Task: estimate the DFT-r2SCAN result for ScTlO2 in No. 46.
Answer: E_f -2.54 eV atom⁻¹